Within PBEsol ΔSCF on r2SCAN+rVV10 geometries, a surface W atom (bonded to 10 W, and to O of the adsorbate; 0.2 Å above the adsorbate-free surface's top heavy atom; one of 3 alike) beside intact adsorbed Hf(OMe)4 on bare W(110) (coverage 0.88 per nm²) (remark: its lab check passed, but had no case like this) is found to have an E$_B$(W 4f7/2) (E$_F$ = 0, calibrated to one experimental line) of 31.52 eV and a W 4f7/2 core-level shift with respect to the substrate line of 0.13 eV.